Calculated properties

Au (Fm-3m), La on Au's site at the intrinsic stacking fault on (111), relative to its site in the bulk by r2SCAN (VASP) (remark: not checked against measurements) => segregation energy in a hexagonally stacked layer 1.2 Å from the fault centre -0.124 eV, E_seg (cubic stacking, 3.6 Å from the fault midplane) -0.054 eV, E_seg (cubic stacking, 6.0 Å from the fault midplane) -0.003 eV, E_seg (cubic stacking, 10.7 Å from the fault midplane) 0.002 eV
Ge(111) terminated with 1 ML Cl (one per top Ge atom) and carrying an extra 3.2 Cl/nm², 1.25 nm² cell by r2SCAN+rVV10 (remark: a rebuilt layer, which a real surface needn't reach) => avg. Bader partial charge prior to modification, surface Ge binding 1 added Cl -0.01 e, final-state mean Bader charge of surface germanium bonded to 1 added Cl 0.38 e, dbb(Ge–Ge), mean over intact back bonds, before modification, surface Ge bonded to 1 added Cl 2.450 Å, mean interatomic distance along intact Ge–Ge back bonds in the modified surface, for surface Ge binding 1 added Cl 2.429 Å
Al(N(CH3)2)3 adsorbed on Al/Cu-terminated θ-CuAl2(101) by rev-vdW-DF2 (remark: this method missed its lab check on binding energies) => ΔG_ads (harmonic approximation, 200 °C, 10 Pa) -0.91 eV, ΔG_ads (harmonic approximation, 300 °C, 10 Pa) -0.61 eV, ΔG_ads (harmonic approximation, 400 °C, 10 Pa) -0.31 eV
gas-phase dissociative ionization e⁻ + GeMe3(OSiH3) → GeMe3 + SiH3O⁺ (rearranged) + 2 e⁻ by CCSD(T)//ωB97X-D3(BJ) (remark: not checked against measurements) => thermochemical reaction threshold ΔE(0 K) 11.11 eV
N-terminated ε-TaN(101̄1) with one Ta atom 0.6 Å below the surface replaced by Mg by BEEF-vdW on rescaled rev-vdW-DF2 geometries (remark: the same calculation in rev-vdW-DF2 missed its lab check on pure metals) => E_f(Mg_Ta) with respect to solid Mg and Ta -0.25 eV, segregation energy relative to the equivalent site 3.7 Å below the surface (negative if this site is favored) -1.34 eV
bare rutile TiO2(110), ligand transfer O* + PCl3 → O-PCl2* + Cl*, which hands Cl to a top Ti atom (originally bonded to 5 O), 1.15 nm² cell by HSE06-D3(BJ)//r2SCAN+rVV10 (remark: not checked against measurements; its electronic state is in doubt; other bonds change too; sensitive to the slab's thickness) => ΔE from the separated reactants to the product -1.47 eV
Si(100)-(2×1), with one Br on each dimer atom, C atom (in CH3AlCl; bonded to 3 H and Al) of reacted AlMe2Cl (split into CH3AlBrCl (with Br from the slab, with no bond to the surface) and CH3 (on Si)), coverage 0.85 per nm² by r2SCAN ΔSCF on r2SCAN+rVV10 geometries (remark: not checked against measurements; other products may be lower) => ΔEB(C 1s) relative to gaseous Me2AlCl (reference C bound to 3 H and Al) -1.53 eV, initial-state effect on the C 1s BE shift relative to the C atom bonded to 3 H and Al in AlMe2Cl vapor -0.13 eV, screening contribution to the C 1s CLS relative to gas-phase DMACl (C bonded to 3 H and Al) -1.40 eV
an extra C atom in amorphous Ti35Al15N50, in one cell, at the highest saddle of the easiest endless path, with nearby atoms N 1.90, Ti 1.94, Ti 2.15, Ti 2.19 Å away by r2SCAN (remark: a learned potential made the glass) => ν_imag of C, frozen host, lowest of three modes 172 cm^-1, middle of the three C normal-mode frequencies in a rigid host 395 cm^-1, highest of the three C vibrational frequencies with host atoms fixed 704 cm^-1